First-principles data

Task: estimate the LDA+U result for neutral antisite U on the Mn sublattice in cubic Ba2MnO6U in #225 (40-atom supercell) (remark: doubtful).
Answer: theoretical widest gap near the Fermi level 1.022 eV

Task: estimate the DFT (PBEsol) result for the (10-10) surface of AuZn5 in P-62m (8.2 Å film) (remark: doubtful).
Answer: density of states within about 0.2 eV of the Fermi level 0.328 states/eV per atom

Task: estimate the BEEF-vdW result for neutral antisite Al on the Ni sublattice in tetragonal Al4NiRh3 in #123 (32-atom supercell).
Answer: density of states within about 0.4 eV of the Fermi level 0.349 states/eV per atom

Q: What does r2SCAN+rVV10 give for a neutral Bi-site vacancy in tetragonal Bi2Cu2O4Te2Y in #139 (33-atom supercell)?
A: The density of states within about 0.4 eV of the Fermi level is 0.366 states/eV per atom.

Task: estimate the TASK result for Mo incorporated on the Ti sublattice in ilmenite magnesium titanium trioxide (substituted fraction x = 1/8).
Answer: net spin moment of the cell 2 μB and largest spin moment on one atom 1.681 μB

Task: estimate the DFT (r2SCAN) result for the (001) surface of FeNiSe4 in P21/c (11.5 Å film) (remark: doubtful).
Answer: density of states within about 0.2 eV of the Fermi level 0.354 states/eV per atom, spin polarisation near the Fermi level 32.22 % and largest spin moment on one atom 1.877 μB

Task: estimate the DFT (PBEsol) result for a tetragonal TiV(001) slab in #129 (12.9 Å slab).
Answer: work function 3.5 eV

Task: estimate the r2SCAN+SOC result for a tetragonal AgHf2Pd3(110) slab in #99 (9.7 Å slab).
Answer: work function 4.3 eV

Task: estimate the GAM result for a sheet of Hf2S3Te (remark: doubtful).
Answer: ionization energy 5.1 eV

Q: What does HSE12 give for a (0001)-oriented slab of Li2NiO2 (~10 Å thick, outermost Li replaced by Ag)?
A: The largest spin moment on one atom is 1.706 μB.

Task: estimate the PET-OMat-S (machine-learned potential) result for a neutral Ta-site vacancy (next to 12 Al) in tetragonal Al5CuTa2 in #123 (pure-element reservoirs, 32-atom supercell).
Answer: formation energy 1.4 eV

Q: What does DFT (r2SCAN) give for a neutral Mg-site vacancy (site 3 of 3) in triclinic Cd3Mg3S2Te4 in #1 (pure-element reservoirs, 36-atom supercell)?
A: The formation energy is 4.5 eV.

Task: estimate the hybrid DFT (HSE06) result for a neutral H interstitial in KSrRhH6 in F-43m (36-atom cell).
Answer: theoretical widest gap near the Fermi level 1.900 eV, theoretical gap between filled and empty levels 0.919 eV, net spin moment of the cell 1 μB and largest spin moment on one atom 0.383 μB

Q: What does PET-OMAD-S (machine-learned potential) give for monoclinic Ag2In2S5Zn in #8?
A: The formation energy is -0.5 eV per atom.

Q: What does DFT (PBEsol) give for a tetragonal Si2Ti2V(100) slab in #127 (12.9 Å slab)?
A: The mean distance to the nearest neighbour is 2.462 Å, the distance between the film's outermost nuclei is 11.62 Å and the shortest distance between two atoms is 2.375 Å.

Task: estimate the WC result for A15 Mo3Si in Pm-3n.
Answer: formation energy -0.3 eV per atom
Experimentally, it has a formation enthalpy of -116.5 kJ/mol (cubic).

Q: What does DFT-LDA give for neutral antisite Ir on the Al sublattice in hexagonal Al3IrMg2 in #194 (36-atom supercell)?
A: The density of states within about 0.4 eV of the Fermi level is 0.400 states/eV per atom.

Task: estimate the optB88-vdW result for cubic Ag3AuSb4Sn4 in #215.
Answer: highest zone-centre vibration of the computed cell 117.5 cm⁻¹ and energy of mixing from AgSnSb and AuSnSb in the F-43m structure 1.328 meV/atom

Q: What does hybrid DFT (HSE06) give for a rhombohedral BGa4P5(11-20) slab in #160 (7.4 Å slab)?
A: The electron affinity is 4.1 eV.

Q: What does PET-OMAD-S (machine-learned potential) give for a neutral Ge-site vacancy (site 7 of 12) in rhombohedral Ge12SiSn in #160 (pure-element reservoirs, 42-atom supercell)?
A: The formation energy is 2.4 eV.

Q: What does DFT-LDA give for Cl substituting for F in Na2SnF6 in P-31m (1 in 36)?
A: The theoretical widest gap near the Fermi level is 3.734 eV and the theoretical gap between filled and empty levels is 3.734 eV.

Task: estimate the DSH result for triclinic Ge2Na2O6SZr in #1 (near configuration).
Answer: theoretical widest gap near the Fermi level 6.127 eV and theoretical gap between filled and empty levels 6.127 eV

Task: estimate the DFT (PBEsol) result for an orthorhombic Mn2NPY(100) slab in #63 (7.1 Å slab).
Answer: work function 3.9 eV

Q: What does PET-MAD-S 1.6 (machine-learned potential) give for hexagonal Au2Ga2Sn in #194?
A: The formation energy is -0.2 eV per atom.

Task: estimate the DFT (r2SCAN) result for Ru incorporated on the Sc sublattice (site 2 of 2) in orthorhombic Sc2S3 (discandium trisulfide) in #70 (substituted fraction x = 1/16).
Answer: lattice constant a 7.364 Å, lattice constant b 10.34 Å, lattice constant c 22.08 Å, mean distance from the doped site to its 6 nearest neighbours 2.471 Å and change in volume per atom -1.617 %

Q: What does DFT-LDA give for orthorhombic Ga2Pd3SnSr3 in #38 (remark: doubtful: it includes the strain energy of another functional's geometry)?
A: The energy of mixing from SrPdGa and SrPdSn in the P-62m structure is 11.97 meV/atom.

Q: What does DFT (r2SCAN) give for Cd substituting for Pd (site 2 of 2) in D022 TaPd3 in I4/mmm (1 in 27)?
A: The substitution energy is 1.2 eV.

Q: What does HSE12s give for tetragonal CuPdSn in #139?
A: The density of states within about 0.4 eV of the Fermi level is 0.281 states/eV per atom.

Q: What does DFT (r2SCAN) give for Zr3TiNb3N8 in R-3m?
A: The lattice constant a is 6.236 Å and the lattice constant c is 15.47 Å.

Q: What does hybrid DFT (HSE06) give for a tetragonal Co2NiTa(100) slab in #119 (9.0 Å slab) (remark: doubtful: it includes the strain energy of another functional's geometry)?
A: The surface energy is 2.6 J/m².

Task: estimate the HISS result for Cl incorporated on the Br sublattice (site 2 of 6) in triclinic Ag3Br6Rb in #1 (5.56% Cl doping) (remark: doubtful: the cells may differ in a second way, such as a distortion that only some of them made, so their differences needn't come from the stated change).
Answer: theoretical widest gap near the Fermi level 2.865 eV and theoretical gap between filled and empty levels 0.628 eV

Q: What does HISS+SOC give for an orthorhombic ordered Mg0.2Cd0.4Zn0.4S(010) slab in #44 (7.9 Å slab)?
A: The electron affinity is 3.5 eV.